Relaxed structures from a DFT study of octafluorocyclobutane adsorbed on chlorinated rutile TiO2(110), with 2.6 terminal Cl and 2.6 bridging Cl per nm²

They can include metastable forms and reference structures, such as a clean host or a free molecule. Learned potentials proposed many of the starting structures, and made any amorphous part.

A slab (C4Cl6F8H12O75Ti36), relaxed in r2SCAN+rVV10 with the first 54 atoms held:
141
Lattice="10.9719 0 0 3.3121 10.4601 0 0 0 32" pbc="T T F"
H 0.694 0.504 5
H 3.074 2.247 5
H 5.455 3.991 5
H 7.835 5.734 5
H 10.216 7.477 5
H 12.597 9.221 5
H 6.2 1.511 5.433
O 2.484 1.582 5.391
O 4.865 3.325 5.391
H 8.581 3.255 5.433
H 10.962 4.998 5.433
O 7.245 5.068 5.391
H 2.371 6.741 5.433
O 9.626 6.812 5.391
H 4.751 8.485 5.433
O 12.007 8.555 5.391
H 7.132 10.228 5.433
O 3.415 10.299 5.391
O 6.676 0.872 6.001
O 9.057 2.615 6.001
O 11.438 4.358 6.001
O 2.846 6.102 6.001
O 5.227 7.845 6.001
O 7.608 9.588 6.001
Ti 0 0 7.27
Ti 5.486 0 7.27
O 9.032 0.152 7.27
O 4.321 1.591 7.27
Ti 2.381 1.743 7.27
Ti 7.867 1.743 7.27
O 11.413 1.895 7.27
O 6.701 3.335 7.27
Ti 4.761 3.487 7.27
Ti 10.247 3.487 7.27
O 2.821 3.639 7.27
O 9.082 5.078 7.27
Ti 1.656 5.23 7.27
Ti 7.142 5.23 7.27
O 5.202 5.382 7.27
O 11.463 6.821 7.27
Ti 4.037 6.973 7.27
Ti 9.523 6.973 7.27
O 7.583 7.125 7.27
O 2.871 8.565 7.27
Ti 6.417 8.717 7.27
Ti 11.903 8.717 7.27
O 9.963 8.869 7.27
O 5.252 10.308 7.27
O 6.676 0.872 8.538
O 9.057 2.615 8.538
O 11.438 4.358 8.538
O 2.846 6.102 8.538
O 5.227 7.845 8.538
O 7.608 9.588 8.538
O 0.029 0.001 9.272
O 2.413 1.742 9.303
O 4.762 3.456 9.294
O 7.163 5.218 9.275
O 9.548 6.972 9.287
O 11.911 8.705 9.28
Ti 5.909 4.309 10.442
Ti 13.111 9.576 10.371
O 8.629 0.709 10.532
Ti 1.292 0.927 10.5
O 10.998 2.452 10.538
O 7.137 2.752 10.544
O 2.418 4.204 10.543
O 9.504 4.49 10.541
O 4.801 5.948 10.526
Ti 8.359 6.12 10.482
O 11.894 6.248 10.532
O 7.181 7.688 10.532
O 3.298 7.994 10.529
O 9.566 9.437 10.544
Ti 7.61 9.591 10.53
O 5.688 9.732 10.54
Ti 6.697 0.848 10.572
O 4.764 1.009 10.572
Ti 9.07 2.623 10.551
Ti 11.463 4.345 10.594
Ti 2.859 6.096 10.554
Ti 5.233 7.835 10.649
Ti 10.673 7.779 10.609
Ti 3.599 2.619 10.73
O 2.382 1.721 11.848
O 4.801 3.501 11.833
O 7.165 5.219 11.768
O 9.533 6.962 11.813
O 11.927 8.72 11.818
O 3.308 10.44 11.79
O 11.466 4.362 12.499
O 2.85 6.109 12.494
O 5.227 7.849 12.541
O 7.611 9.569 12.508
O 6.715 0.869 12.578
O 9.069 2.587 12.564
Ti 7.163 5.227 13.538
Ti 11.892 8.725 13.621
Ti 3.326 10.45 13.562
Ti 7.889 1.758 13.686
O 11.409 1.86 13.843
O 6.748 3.347 13.831
O 9.083 5.076 13.817
O 5.262 5.399 13.78
Ti 3.941 6.898 13.805
O 7.581 7.086 13.827
Ti 6.479 8.737 13.814
O 5.218 10.274 13.837
O 9.053 0.142 13.877
O 4.344 1.601 13.87
O 2.855 3.598 13.861
Ti 10.401 3.575 13.857
O 11.473 6.86 13.887
O 2.865 8.582 13.886
O 9.991 8.857 13.858
Ti 8.691 10.401 13.886
Ti 2.382 1.725 14.049
Ti 4.785 3.515 14.018
Ti 1.697 5.229 13.956
Ti 9.538 6.951 14.055
O 11.476 4.369 15.031
O 2.887 6.079 15.01
O 7.587 9.562 15
Cl 9.092 2.684 15.636
Cl 6.667 0.813 15.651
Cl 5.258 7.796 15.661
F 11.898 8.773 16.093
Cl 4.908 3.711 16.225
Cl 2.307 1.632 16.256
Cl 9.424 6.892 16.272
F 13.96 10.358 16.492
F 12.909 7.254 17.327
C 12.537 8.515 17.276
C 13.642 9.595 17.553
F 3.766 9.084 18.104
F 8.842 0.95 18.177
F 10.442 9.365 18.262
C 11.71 9.053 18.5
C 12.698 10.273 18.616
F 11.802 8.225 19.545
F 13.246 10.452 19.814

A slab (C4Cl6F8H12O75Ti36), relaxed in r2SCAN+rVV10 with the first 54 atoms held:
141
Lattice="10.9719 0 0 3.3121 10.4601 0 0 0 32" pbc="T T F"
H 0.694 0.504 5
H 3.074 2.247 5
H 5.455 3.991 5
H 7.835 5.734 5
H 10.216 7.477 5
H 12.597 9.221 5
H 6.2 1.511 5.433
O 2.484 1.582 5.391
O 4.865 3.325 5.391
H 8.581 3.255 5.433
H 10.962 4.998 5.433
O 7.245 5.068 5.391
H 2.371 6.741 5.433
O 9.626 6.812 5.391
H 4.751 8.485 5.433
O 12.007 8.555 5.391
H 7.132 10.228 5.433
O 3.415 10.299 5.391
O 6.676 0.872 6.001
O 9.057 2.615 6.001
O 11.438 4.358 6.001
O 2.846 6.102 6.001
O 5.227 7.845 6.001
O 7.608 9.588 6.001
Ti 0 0 7.27
Ti 5.486 0 7.27
O 9.032 0.152 7.27
O 4.321 1.591 7.27
Ti 2.381 1.743 7.27
Ti 7.867 1.743 7.27
O 11.413 1.895 7.27
O 6.701 3.335 7.27
Ti 4.761 3.487 7.27
Ti 10.247 3.487 7.27
O 2.821 3.639 7.27
O 9.082 5.078 7.27
Ti 1.656 5.23 7.27
Ti 7.142 5.23 7.27
O 5.202 5.382 7.27
O 11.463 6.821 7.27
Ti 4.037 6.973 7.27
Ti 9.523 6.973 7.27
O 7.583 7.125 7.27
O 2.871 8.565 7.27
Ti 6.417 8.717 7.27
Ti 11.903 8.717 7.27
O 9.963 8.869 7.27
O 5.252 10.308 7.27
O 6.676 0.872 8.538
O 9.057 2.615 8.538
O 11.438 4.358 8.538
O 2.846 6.102 8.538
O 5.227 7.845 8.538
O 7.608 9.588 8.538
O 0.03 0.001 9.269
O 2.415 1.743 9.302
O 4.762 3.456 9.296
O 7.162 5.217 9.277
O 9.546 6.97 9.287
O 11.91 8.704 9.277
Ti 5.909 4.309 10.444
Ti 13.111 9.575 10.365
O 8.628 0.709 10.53
Ti 1.295 0.927 10.497
O 10.999 2.452 10.538
Ti 9.07 2.622 10.55
O 7.138 2.751 10.546
O 2.417 4.203 10.544
O 9.503 4.488 10.543
O 4.8 5.947 10.526
Ti 8.359 6.119 10.486
O 11.894 6.247 10.534
O 7.18 7.688 10.53
O 3.297 7.993 10.532
O 9.566 9.437 10.543
Ti 7.609 9.591 10.528
O 5.688 9.732 10.541
Ti 6.697 0.847 10.571
O 4.764 1.009 10.572
Ti 11.463 4.345 10.598
Ti 2.857 6.095 10.555
Ti 5.235 7.832 10.649
Ti 10.668 7.777 10.608
Ti 3.601 2.621 10.733
O 2.382 1.722 11.847
O 4.801 3.501 11.837
O 7.165 5.218 11.775
O 9.531 6.961 11.812
O 11.924 8.72 11.812
O 14.276 10.445 11.78
O 11.462 4.363 12.503
O 2.852 6.1 12.497
O 5.233 7.84 12.541
O 7.613 9.567 12.508
O 6.715 0.87 12.579
O 9.067 2.588 12.567
Ti 7.162 5.227 13.545
Ti 3.325 10.45 13.549
Ti 11.895 8.723 13.611
Ti 7.888 1.758 13.688
O 11.408 1.86 13.831
O 6.749 3.345 13.844
O 9.081 5.076 13.835
O 5.262 5.396 13.795
Ti 3.94 6.897 13.806
O 7.58 7.085 13.837
Ti 6.477 8.736 13.814
O 5.218 10.273 13.822
O 9.052 0.134 13.876
O 4.343 1.599 13.878
O 2.853 3.597 13.87
Ti 10.398 3.577 13.862
O 11.472 6.859 13.886
O 2.873 8.582 13.855
O 9.995 8.858 13.857
Ti 8.689 10.4 13.882
Ti 2.375 1.724 14.05
Ti 4.781 3.512 14.029
Ti 1.695 5.231 13.963
Ti 9.538 6.957 14.071
O 11.475 4.367 15.035
O 2.878 6.093 15.016
O 7.587 9.562 14.998
Cl 6.679 0.8 15.648
Cl 9.106 2.659 15.647
Cl 5.243 7.818 15.662
Cl 4.89 3.693 16.236
F 12.165 8.555 16.161
Cl 2.258 1.597 16.253
Cl 9.446 6.929 16.281
F 13.603 10.184 16.514
C 12.863 9.242 17.104
F 2.747 7.026 17.75
C 2.669 8.303 18.101
F 10.637 9.58 18.1
C 11.944 9.727 18.289
F 3.879 8.793 18.389
F 8.918 0.516 18.663
C 12.589 8.636 19.22
F 11.756 7.617 19.451
F 13.098 9.09 20.362

A slab (C4Cl6F8H12O75Ti36), relaxed in r2SCAN+rVV10 with the first 54 atoms held:
141
Lattice="10.9719 0 0 3.3121 10.4601 0 0 0 32" pbc="T T F"
H 0.694 0.504 5
H 3.074 2.247 5
H 5.455 3.991 5
H 7.835 5.734 5
H 10.216 7.477 5
H 12.597 9.221 5
H 6.2 1.511 5.433
O 2.484 1.582 5.391
O 4.865 3.325 5.391
H 8.581 3.255 5.433
H 10.962 4.998 5.433
O 7.245 5.068 5.391
H 2.371 6.741 5.433
O 9.626 6.812 5.391
H 4.751 8.485 5.433
O 12.007 8.555 5.391
H 7.132 10.228 5.433
O 3.415 10.299 5.391
O 6.676 0.872 6.001
O 9.057 2.615 6.001
O 11.438 4.358 6.001
O 2.846 6.102 6.001
O 5.227 7.845 6.001
O 7.608 9.588 6.001
Ti 0 0 7.27
Ti 5.486 0 7.27
O 9.032 0.152 7.27
O 4.321 1.591 7.27
Ti 2.381 1.743 7.27
Ti 7.867 1.743 7.27
O 11.413 1.895 7.27
O 6.701 3.335 7.27
Ti 4.761 3.487 7.27
Ti 10.247 3.487 7.27
O 2.821 3.639 7.27
O 9.082 5.078 7.27
Ti 1.656 5.23 7.27
Ti 7.142 5.23 7.27
O 5.202 5.382 7.27
O 11.463 6.821 7.27
Ti 4.037 6.973 7.27
Ti 9.523 6.973 7.27
O 7.583 7.125 7.27
O 2.871 8.565 7.27
Ti 6.417 8.717 7.27
Ti 11.903 8.717 7.27
O 9.963 8.869 7.27
O 5.252 10.308 7.27
O 6.676 0.872 8.538
O 9.057 2.615 8.538
O 11.438 4.358 8.538
O 2.846 6.102 8.538
O 5.227 7.845 8.538
O 7.608 9.588 8.538
O 0.031 0 9.272
O 2.414 1.741 9.303
O 4.763 3.454 9.294
O 7.164 5.217 9.275
O 9.548 6.97 9.286
O 11.913 8.704 9.28
Ti 5.909 4.308 10.442
Ti 13.113 9.575 10.37
O 8.629 0.708 10.528
Ti 1.294 0.926 10.501
O 11 2.452 10.537
Ti 9.072 2.62 10.548
O 7.138 2.751 10.546
O 2.418 4.202 10.541
O 9.504 4.488 10.543
O 4.802 5.947 10.525
Ti 8.36 6.118 10.482
O 11.895 6.248 10.533
O 7.182 7.687 10.53
O 3.298 7.993 10.533
O 9.566 9.437 10.542
Ti 7.611 9.59 10.53
O 5.689 9.732 10.542
Ti 6.699 0.847 10.571
O 4.766 1.008 10.573
Ti 11.465 4.345 10.593
Ti 2.86 6.095 10.556
Ti 5.236 7.832 10.649
Ti 10.672 7.778 10.607
Ti 3.6 2.619 10.731
O 2.384 1.72 11.85
O 4.801 3.5 11.833
O 7.165 5.218 11.768
O 9.534 6.961 11.811
O 11.923 8.725 11.816
O 14.277 10.446 11.79
O 11.468 4.36 12.499
O 2.854 6.1 12.495
O 5.232 7.844 12.541
O 7.615 9.568 12.509
O 6.721 0.864 12.581
O 9.073 2.577 12.565
Ti 7.164 5.226 13.538
Ti 11.892 8.726 13.616
Ti 3.328 10.447 13.562
Ti 7.89 1.758 13.688
O 11.413 1.859 13.845
O 6.75 3.342 13.832
O 9.085 5.072 13.812
O 5.265 5.395 13.782
Ti 3.94 6.901 13.807
O 7.583 7.083 13.824
Ti 6.481 8.732 13.816
O 5.22 10.272 13.838
O 9.057 0.133 13.898
O 4.349 1.599 13.875
O 2.857 3.596 13.865
Ti 10.405 3.573 13.854
O 11.475 6.857 13.881
O 2.871 8.577 13.858
O 9.994 8.854 13.86
Ti 8.691 10.398 13.886
Ti 4.785 3.516 14.022
Ti 1.699 5.229 13.958
Ti 2.384 1.722 14.052
Ti 9.542 6.947 14.054
O 11.477 4.367 15.03
O 2.883 6.085 15.012
O 7.59 9.559 15
Cl 9.088 2.692 15.634
Cl 6.681 0.794 15.658
Cl 5.261 7.794 15.657
F 12.091 8.509 16.134
Cl 4.913 3.708 16.228
Cl 2.31 1.632 16.259
Cl 9.418 6.888 16.268
F 14.064 10.236 16.453
C 12.243 8.957 17.408
F 2.752 7.051 17.649
C 13.318 10.087 17.57
F 11.065 9.269 17.926
F 9.546 0.798 17.981
C 13.099 8.011 18.329
F 4.369 9.022 18.482
C 3.07 9.227 18.67
F 12.436 7.499 19.362
F 13.817 9.711 19.896

A slab (C4Cl6F8H12O75Ti36), relaxed in r2SCAN+rVV10 with the first 54 atoms held:
141
Lattice="10.9719 0 0 3.3121 10.4601 0 0 0 32" pbc="T T F"
H 0.694 0.504 5
H 3.074 2.247 5
H 5.455 3.991 5
H 7.835 5.734 5
H 10.216 7.477 5
H 12.597 9.221 5
H 6.2 1.511 5.433
O 2.484 1.582 5.391
O 4.865 3.325 5.391
H 8.581 3.255 5.433
H 10.962 4.998 5.433
O 7.245 5.068 5.391
H 2.371 6.741 5.433
O 9.626 6.812 5.391
H 4.751 8.485 5.433
O 12.007 8.555 5.391
H 7.132 10.228 5.433
O 3.415 10.299 5.391
O 6.676 0.872 6.001
O 9.057 2.615 6.001
O 11.438 4.358 6.001
O 2.846 6.102 6.001
O 5.227 7.845 6.001
O 7.608 9.588 6.001
Ti 0 0 7.27
Ti 5.486 0 7.27
O 9.032 0.152 7.27
O 4.321 1.591 7.27
Ti 2.381 1.743 7.27
Ti 7.867 1.743 7.27
O 11.413 1.895 7.27
O 6.701 3.335 7.27
Ti 4.761 3.487 7.27
Ti 10.247 3.487 7.27
O 2.821 3.639 7.27
O 9.082 5.078 7.27
Ti 1.656 5.23 7.27
Ti 7.142 5.23 7.27
O 5.202 5.382 7.27
O 11.463 6.821 7.27
Ti 4.037 6.973 7.27
Ti 9.523 6.973 7.27
O 7.583 7.125 7.27
O 2.871 8.565 7.27
Ti 6.417 8.717 7.27
Ti 11.903 8.717 7.27
O 9.963 8.869 7.27
O 5.252 10.308 7.27
O 6.676 0.872 8.538
O 9.057 2.615 8.538
O 11.438 4.358 8.538
O 2.846 6.102 8.538
O 5.227 7.845 8.538
O 7.608 9.588 8.538
O 0.031 0.001 9.27
O 2.415 1.743 9.302
O 4.763 3.456 9.296
O 7.163 5.217 9.277
O 9.547 6.97 9.286
O 11.911 8.704 9.277
Ti 5.91 4.309 10.444
Ti 13.111 9.575 10.365
O 8.629 0.709 10.53
Ti 1.295 0.927 10.498
O 10.999 2.452 10.538
O 7.138 2.751 10.546
O 2.417 4.203 10.544
O 9.504 4.488 10.543
O 4.801 5.947 10.526
Ti 8.36 6.119 10.486
O 11.895 6.247 10.534
O 7.181 7.688 10.53
O 3.298 7.993 10.532
O 9.566 9.437 10.543
Ti 7.61 9.591 10.528
O 5.688 9.732 10.541
Ti 6.699 0.848 10.571
O 4.765 1.009 10.572
Ti 9.072 2.622 10.55
Ti 11.464 4.345 10.598
Ti 2.858 6.096 10.555
Ti 5.236 7.832 10.649
Ti 10.668 7.778 10.608
Ti 3.601 2.621 10.733
O 2.383 1.722 11.848
O 4.801 3.501 11.837
O 7.166 5.218 11.775
O 9.532 6.96 11.812
O 11.925 8.72 11.812
O 14.277 10.445 11.78
O 11.463 4.364 12.504
O 2.853 6.1 12.497
O 5.235 7.84 12.54
O 7.614 9.567 12.507
O 6.716 0.871 12.579
O 9.068 2.588 12.567
Ti 7.164 5.227 13.546
Ti 3.326 10.45 13.55
Ti 11.896 8.723 13.61
Ti 7.889 1.758 13.688
O 11.409 1.86 13.831
O 6.751 3.345 13.845
O 9.083 5.077 13.838
O 5.264 5.396 13.794
Ti 3.941 6.896 13.805
O 7.582 7.085 13.838
Ti 6.478 8.737 13.813
O 5.218 10.272 13.823
O 9.053 0.133 13.877
O 4.343 1.599 13.877
O 2.854 3.597 13.87
Ti 10.399 3.578 13.863
O 11.474 6.86 13.888
O 2.874 8.581 13.854
O 9.996 8.859 13.856
Ti 8.69 10.401 13.882
Ti 2.376 1.724 14.05
Ti 4.782 3.512 14.029
Ti 1.696 5.232 13.963
Ti 9.539 6.959 14.073
O 11.477 4.366 15.036
O 2.881 6.093 15.016
O 7.588 9.562 14.997
Cl 6.679 0.8 15.648
Cl 9.107 2.657 15.648
Cl 5.247 7.816 15.661
Cl 4.891 3.694 16.235
F 12.192 8.561 16.18
Cl 2.261 1.599 16.254
Cl 9.452 6.939 16.283
F 13.653 10.178 16.493
C 12.913 9.249 17.104
F 2.807 7.033 17.747
C 2.722 8.309 18.098
F 10.705 9.647 18.122
C 12.017 9.752 18.299
F 3.928 8.807 18.389
F 9.034 0.529 18.678
C 12.642 8.639 19.217
F 11.792 7.628 19.422
F 13.148 9.064 20.371
